Formula, Space group, Functional, Average Bader charge of Pd [e], Average Bader charge of O [e]
palladium oxide PdO2, R-3m, r2SCAN+rVV10, 1.49, -0.75